First-principles data

With PET-OMAD-S (machine-learned potential), we obtain for the cadmium magnesium zinc sulfide Cd2MgZn3S6 (No. 6) a heat of formation of -0.8 eV atom⁻¹.
With r²SCAN+rVV10, we obtain for a 2D sheet of tungsten rhenium sulfide WReS4 (No. 59) (number of layers: 1) a heat of formation of -0.6 eV atom⁻¹.
With DFT (PBEsol), we obtain for Ca2Nb2SnGe (Cmcm) a heat of formation of -0.4 eV atom⁻¹.
Calculations on VFe2Pt2 (C2/m) with DFT (r2SCAN) (remark: doubtful: it includes the strain energy of another functional's geometry) yield a heat of formation of -0.4 eV atom⁻¹.
With rev-vdW-DF2, we obtain for the magnesium cadmium iodide MgCdI4 (No. 10) a heat of formation of -1.1 eV atom⁻¹.
With DFT (PBEsol), we obtain for Sr2RuH6 (Fm-3m) a heat of formation of -0.6 eV atom⁻¹.
With MACE-MPA-0 (machine-learned potential), we obtain for the tantalum niobium sulfide TaNb3S8 (No. 166) (remark: doubtful: it includes the strain energy of another functional's geometry) a heat of formation of -1.0 eV atom⁻¹.
Calculations on As1 In2 Sb1 (No. 129) with mBEEF (remark: doubtful: it includes the strain energy of another functional's geometry) yield a heat of formation of 0.0 eV atom⁻¹.
Calculations on intermetallic PtAg (No. 164) with r²SCAN+SOC (remark: doubtful: it includes the strain energy of another functional's geometry) yield a heat of formation of 0.0 eV atom⁻¹.
Calculations on the cadmium mercury zinc telluride CdHgZn3Te5 (No. 8) with hybrid DFT (HSE06) yield a heat of formation of -0.5 eV atom⁻¹.
Calculations on the palladium nickel selenide Pd3NiSe8 (No. 12) with r²SCAN+D3(BJ) yield a heat of formation of -0.3 eV atom⁻¹.
Calculations on HfWN (P3m1) with r²SCAN+D3(BJ) yield a heat of formation of -0.8 eV atom⁻¹.
With BEEF-vdW, we obtain for Cs5CuAs2 (R-3m) (remark: doubtful: it includes the strain energy of another functional's geometry) a heat of formation of -0.3 eV atom⁻¹.
Calculations on the rubidium lithium mercury fluoride Rb2LiHgF6 (No. 225) with SevenNet-0 (machine-learned potential) yield a heat of formation of -2.2 eV atom⁻¹.
With hybrid DFT (HSE06), we obtain for the barium zinc antimonide Ba2ZnSb2 (No. 36) a heat of formation of -1.0 eV atom⁻¹.
Calculations on the iron germanide Fe5Ge3 (No. 229) with MACE-MPA-0 (machine-learned potential) yield a heat of formation of 0.0 eV atom⁻¹.
Calculations on Pu4 S1 Se3 (No. 221) with DFT (PBEsol) yield a heat of formation of -1.8 eV atom⁻¹.
Calculations on intermetallic Ni6CoPt (No. 187) with DFT-LDA (remark: doubtful: it includes the strain energy of another functional's geometry) yield a heat of formation of 0.0 eV atom⁻¹.
With DFT (r2SCAN), we obtain for the calcium copper silicide Ca3Cu4Si2 (No. 12) a heat of formation of -0.3 eV atom⁻¹.
Calculations on intermetallic Ti3Ir2In3 (No. 189) with DFT (PBEsol) yield a heat of formation of -0.5 eV atom⁻¹.
With hybrid DFT (HSE06), we obtain for K1 O4 S1 (No. 2) (remark: doubtful: it relaxed to a cell whose proportions differ from the given one's by over 8%) a heat of formation of -1.6 eV atom⁻¹. Measurements on it find a formation enthalpy of -1918 kJ/mol for K2S2O8, or -1.657 eV/atom (triclinic, 298 K).
With DFT (r2SCAN), we obtain for BaAg3In (I4mm) a heat of formation of -0.3 eV atom⁻¹.
Calculations on FrK2As (Fm-3m) with r²SCAN+D4 yield a heat of formation of -0.4 eV atom⁻¹.
With r²SCAN+D3(BJ), we obtain for cubic indium oxide a heat of formation of -1.9 eV atom⁻¹. In experiments on it, the formation enthalpy is -221.5 kcal/mol (298 K).
Calculations on the potassium scandium ruthenium oxide KScRu2O6 (No. 44) with SevenNet-l3i5 (machine-learned potential) yield a heat of formation of -1.6 eV atom⁻¹.
Calculations on the tin platinum selenide SnPt2Se6 (No. 162) with DFT-LDA (remark: doubtful: it includes the strain energy of another functional's geometry) yield a heat of formation of -0.4 eV atom⁻¹.
With DFT-LDA, we obtain for the cesium vanadium chloride CsVCl6 (No. 216) (remark: doubtful: it includes the strain energy of another functional's geometry) a heat of formation of -1.5 eV atom⁻¹.
With r²SCAN+D3(BJ), we obtain for the radium thallium tantalum oxide Ra2TlTaO6 (No. 225) (remark: doubtful: it includes the strain energy of another functional's geometry) a heat of formation of -2.7 eV atom⁻¹.
With DFT-LDA, we obtain for Ca2HfZr3Ir4 (C222) a heat of formation of -0.7 eV atom⁻¹.
Calculations on Fe6Co2N (I4/mmm) with MACE-MPA-0 (machine-learned potential) yield a heat of formation of 0.0 eV atom⁻¹.
With DFT-LDA, we obtain for Y5AsSb4 (I4/mmm) (remark: doubtful: it includes the strain energy of another functional's geometry) a heat of formation of -1.3 eV atom⁻¹.
Calculations on the potassium sodium lead oxide K2Na2PbO4 (No. 12) with DFT (PBEsol) yield a heat of formation of -1.3 eV atom⁻¹.